At the r2SCAN level, LiAlAs2O7 in C2 shows a most intense Raman peak of 886 1/cm, an integrated intensity of the strongest Raman line as a percentage of the total of 18, a scattering efficiency of the strongest Raman line of 66 ×10⁻⁹ per cm per sr, a combined scattering efficiency of all Raman-active modes of 370 ×10⁻⁹ per cm per sr and an orientationally averaged clamped-ion permittivity of 3.08. At the r²SCAN+rVV10 and r²SCAN level, InGaSnF6 in P3m1 shows a most intense Raman peak of 370 1/cm, an integrated intensity of the strongest Raman line as a percentage of the total of 29, a scattering efficiency of the strongest Raman line of 65 ×10⁻⁹ per cm per sr, a combined scattering efficiency of all Raman-active modes of 220 ×10⁻⁹ per cm per sr and an orientationally averaged clamped-ion permittivity of 3.16. At the r2SCAN level, Zn4P6ON12 in I-43m shows a most intense Raman peak of 761 1/cm, an integrated intensity of the strongest Raman line as a percentage of the total of 57, a scattering efficiency of the strongest Raman line of 96 ×10⁻⁹ per cm per sr, a combined scattering efficiency of all Raman-active modes of 170 ×10⁻⁹ per cm per sr and an orientationally averaged clamped-ion permittivity of 4.14. According to r²SCAN+rVV10 and r²SCAN, Ag2Ga2Te3S in C2 has a most intense Raman peak of 175 1/cm, an integrated intensity of the strongest Raman line as a percentage of the total of 31, a scattering efficiency of the strongest Raman line of 5100 ×10⁻⁹ per cm per sr, a combined scattering efficiency of all Raman-active modes of 16000 ×10⁻⁹ per cm per sr and an orientationally averaged clamped-ion permittivity of 8.99. According to r2SCAN, In3(PO4)2 in I-43d has a most intense Raman peak of 186 1/cm, an integrated intensity of the strongest Raman line as a percentage of the total of 25, a scattering efficiency of the strongest Raman line of 200 ×10⁻⁹ per cm per sr, a combined scattering efficiency of all Raman-active modes of 810 ×10⁻⁹ per cm per sr and an orientationally averaged clamped-ion permittivity of 3.73. According to r²SCAN+rVV10 and r²SCAN, BaGa2SiSe6 in P1 has a most intense Raman peak of 190 1/cm, an integrated intensity of the strongest Raman line as a percentage of the total of 36, a scattering efficiency of the strongest Raman line of 2200 ×10⁻⁹ per cm per sr, a combined scattering efficiency of all Raman-active modes of 6200 ×10⁻⁹ per cm per sr and an orientationally averaged clamped-ion permittivity of 6.23. At the r²SCAN+rVV10 and r²SCAN level, BaAu2GeSeS3 in P1 shows a most intense Raman peak of 52 1/cm, an integrated intensity of the strongest Raman line as a percentage of the total of 27, a scattering efficiency of the strongest Raman line of 3200 ×10⁻⁹ per cm per sr, a combined scattering efficiency of all Raman-active modes of 12000 ×10⁻⁹ per cm per sr and an orientationally averaged clamped-ion permittivity of 6.52. According to r²SCAN+rVV10 and r²SCAN, LiCaBi in Pnma has a most intense Raman peak of 257 1/cm, an integrated intensity of the strongest Raman line as a percentage of the total of 38, a scattering efficiency of the strongest Raman line of 2500 ×10⁻⁹ per cm per sr, a combined scattering efficiency of all Raman-active modes of 6400 ×10⁻⁹ per cm per sr and an orientationally averaged clamped-ion permittivity of 10.51. According to r2SCAN, LiSrB3S6 in Cc has a most intense Raman peak of 324 1/cm, an integrated intensity of the strongest Raman line as a percentage of the total of 12, a scattering efficiency of the strongest Raman line of 130 ×10⁻⁹ per cm per sr, a combined scattering efficiency of all Raman-active modes of 1100 ×10⁻⁹ per cm per sr and an orientationally averaged clamped-ion permittivity of 4.07. At the r2SCAN level, Ba6Nb2O11 in P1 shows a most intense Raman peak of 751 1/cm, an integrated intensity of the strongest Raman line as a percentage of the total of 8, a scattering efficiency of the strongest Raman line of 42 ×10⁻⁹ per cm per sr, a combined scattering efficiency of all Raman-active modes of 500 ×10⁻⁹ per cm per sr and an orientationally averaged clamped-ion permittivity of 4.04. At the r²SCAN+rVV10 and r²SCAN level, strontium trisulfide in Aea2 shows a most intense Raman peak of 62 1/cm, an integrated intensity of the strongest Raman line as a percentage of the total of 32, a scattering efficiency of the strongest Raman line of 2400 ×10⁻⁹ per cm per sr, a combined scattering efficiency of all Raman-active modes of 7300 ×10⁻⁹ per cm per sr and an orientationally averaged clamped-ion permittivity of 4.96. At the r²SCAN+rVV10 and r²SCAN level, Ge8Se7S in P-1 shows a most intense Raman peak of 180 1/cm, an integrated intensity of the strongest Raman line as a percentage of the total of 14, a scattering efficiency of the strongest Raman line of 10000 ×10⁻⁹ per cm per sr, a combined scattering efficiency of all Raman-active modes of 73000 ×10⁻⁹ per cm per sr and an orientationally averaged clamped-ion permittivity of 12.39. At the r2SCAN level, 10H-SiC in P3m1 shows a most intense Raman peak of 788 1/cm, an integrated intensity of the strongest Raman line as a percentage of the total of 34, a scattering efficiency of the strongest Raman line of 52 ×10⁻⁹ per cm per sr, a combined scattering efficiency of all Raman-active modes of 150 ×10⁻⁹ per cm per sr and an orientationally averaged clamped-ion permittivity of 6.61. Experimentally, SiC (3C, F-43m) has an electronic permittivity of 6.52. According to r2SCAN, ilmenite-type CuVO3 in R-3 has a most intense Raman peak of 680 1/cm, an integrated intensity of the strongest Raman line as a percentage of the total of 57, a scattering efficiency of the strongest Raman line of 180000 ×10⁻⁹ per cm per sr, a combined scattering efficiency of all Raman-active modes of 320000 ×10⁻⁹ per cm per sr and an orientationally averaged clamped-ion permittivity of 17.60. According to r²SCAN+rVV10 and r²SCAN, YInTeS in R3m has a most intense Raman peak of 146 1/cm, an integrated intensity of the strongest Raman line as a percentage of the total of 39, a scattering efficiency of the strongest Raman line of 7400 ×10⁻⁹ per cm per sr, a combined scattering efficiency of all Raman-active modes of 19000 ×10⁻⁹ per cm per sr and an orientationally averaged clamped-ion permittivity of 9.31. According to r2SCAN, Zn2TiON2 in Cmc21 has a most intense Raman peak of 801 1/cm, an integrated intensity of the strongest Raman line as a percentage of the total of 39, a scattering efficiency of the strongest Raman line of 590 ×10⁻⁹ per cm per sr, a combined scattering efficiency of all Raman-active modes of 1500 ×10⁻⁹ per cm per sr and an orientationally averaged clamped-ion permittivity of 5.87. At the r2SCAN level, Ba3SrMo4O16 in P1 shows a most intense Raman peak of 323 1/cm, an integrated intensity of the strongest Raman line as a percentage of the total of 13, a scattering efficiency of the strongest Raman line of 98 ×10⁻⁹ per cm per sr, a combined scattering efficiency of all Raman-active modes of 770 ×10⁻⁹ per cm per sr and an orientationally averaged clamped-ion permittivity of 3.40. According to r2SCAN, BiSiF7 in P21 has a most intense Raman peak of 157 1/cm, an integrated intensity of the strongest Raman line as a percentage of the total of 12, a scattering efficiency of the strongest Raman line of 16 ×10⁻⁹ per cm per sr, a combined scattering efficiency of all Raman-active modes of 130 ×10⁻⁹ per cm per sr and an orientationally averaged clamped-ion permittivity of 2.42. According to r²SCAN+rVV10 and r²SCAN, α-plumbous oxide in P4/nmm has a most intense Raman peak of 152 1/cm, an integrated intensity of the strongest Raman line as a percentage of the total of 71, a scattering efficiency of the strongest Raman line of 1600 ×10⁻⁹ per cm per sr, a combined scattering efficiency of all Raman-active modes of 2300 ×10⁻⁹ per cm per sr and an orientationally averaged clamped-ion permittivity of 6.03. At the r2SCAN level, Ag2PdF6 in P42/mnm shows a most intense Raman peak of 439 1/cm, an integrated intensity of the strongest Raman line as a percentage of the total of 47, a scattering efficiency of the strongest Raman line of 120000 ×10⁻⁹ per cm per sr, a combined scattering efficiency of all Raman-active modes of 260000 ×10⁻⁹ per cm per sr and an orientationally averaged clamped-ion permittivity of 6.93. At the r²SCAN+rVV10 and r²SCAN level, MgZnSnSe4 in I-4 shows a most intense Raman peak of 198 1/cm, an integrated intensity of the strongest Raman line as a percentage of the total of 33, a scattering efficiency of the strongest Raman line of 3500 ×10⁻⁹ per cm per sr, a combined scattering efficiency of all Raman-active modes of 11000 ×10⁻⁹ per cm per sr and an orientationally averaged clamped-ion permittivity of 6.24. At the r2SCAN level, fluorite-type AuGa2 shows a most intense Raman peak of 135 1/cm. At the r2SCAN level, CsCu3O2 in P-3m1 shows a most intense Raman peak of 512 1/cm, an integrated intensity of the strongest Raman line as a percentage of the total of 74, a scattering efficiency of the strongest Raman line of 77 ×10⁻⁹ per cm per sr, a combined scattering efficiency of all Raman-active modes of 100 ×10⁻⁹ per cm per sr and an orientationally averaged clamped-ion permittivity of 4.49. According to r²SCAN+rVV10 and r²SCAN, SrTeO3·H2O in P21/c has a most intense Raman peak of 740 1/cm, an integrated intensity of the strongest Raman line as a percentage of the total of 15, a scattering efficiency of the strongest Raman line of 140 ×10⁻⁹ per cm per sr, a combined scattering efficiency of all Raman-active modes of 930 ×10⁻⁹ per cm per sr and an orientationally averaged clamped-ion permittivity of 3.10. At the r2SCAN level, Ca3(BO3)2 in R-3c shows a most intense Raman peak of 933 1/cm, an integrated intensity of the strongest Raman line as a percentage of the total of 26, a scattering efficiency of the strongest Raman line of 21 ×10⁻⁹ per cm per sr, a combined scattering efficiency of all Raman-active modes of 78 ×10⁻⁹ per cm per sr and an orientationally averaged clamped-ion permittivity of 3.01. According to r2SCAN, lanthanum copper oxyselenide in P4/nmm has a most intense Raman peak of 96 1/cm, an integrated intensity of the strongest Raman line as a percentage of the total of 35, a scattering efficiency of the strongest Raman line of 680 ×10⁻⁹ per cm per sr, a combined scattering efficiency of all Raman-active modes of 2000 ×10⁻⁹ per cm per sr and an orientationally averaged clamped-ion permittivity of 7.14. According to r²SCAN+rVV10 and r²SCAN, Ag3VSe2S2 in Cmm2 has a most intense Raman peak of 250 1/cm, an integrated intensity of the strongest Raman line as a percentage of the total of 22, a scattering efficiency of the strongest Raman line of 1500 ×10⁻⁹ per cm per sr, a combined scattering efficiency of all Raman-active modes of 7000 ×10⁻⁹ per cm per sr and an orientationally averaged clamped-ion permittivity of 5.90. According to r²SCAN+rVV10 and r²SCAN, Cd2ZnTe3 in Cc has a most intense Raman peak of 119 1/cm, an integrated intensity of the strongest Raman line as a percentage of the total of 29, a scattering efficiency of the strongest Raman line of 160 ×10⁻⁹ per cm per sr, a combined scattering efficiency of all Raman-active modes of 550 ×10⁻⁹ per cm per sr and an orientationally averaged clamped-ion permittivity of 7.65. According to r2SCAN, huntite-type terbium aluminium borate has a most intense Raman peak of 1023 1/cm, an integrated intensity of the strongest Raman line as a percentage of the total of 28, a scattering efficiency of the strongest Raman line of 11 ×10⁻⁹ per cm per sr, a combined scattering efficiency of all Raman-active modes of 41 ×10⁻⁹ per cm per sr and an orientationally averaged clamped-ion permittivity of 3.09. According to r2SCAN, AgAlP2S6 in Fdd2 has a most intense Raman peak of 392 1/cm, an integrated intensity of the strongest Raman line as a percentage of the total of 38, a scattering efficiency of the strongest Raman line of 1300 ×10⁻⁹ per cm per sr, a combined scattering efficiency of all Raman-active modes of 3400 ×10⁻⁹ per cm per sr and an orientationally averaged clamped-ion permittivity of 5.12. At the r2SCAN level, Sr2ZrSnO6 in P21/c shows a most intense Raman peak of 236 1/cm, an integrated intensity of the strongest Raman line as a percentage of the total of 16, a scattering efficiency of the strongest Raman line of 31 ×10⁻⁹ per cm per sr, a combined scattering efficiency of all Raman-active modes of 200 ×10⁻⁹ per cm per sr and an orientationally averaged clamped-ion permittivity of 4.01. According to r²SCAN+rVV10 and r²SCAN, Cs2Se3 in Cmc21 has a most intense Raman peak of 251 1/cm, an integrated intensity of the strongest Raman line as a percentage of the total of 38, a scattering efficiency of the strongest Raman line of 7200 ×10⁻⁹ per cm per sr, a combined scattering efficiency of all Raman-active modes of 19000 ×10⁻⁹ per cm per sr and an orientationally averaged clamped-ion permittivity of 4.76.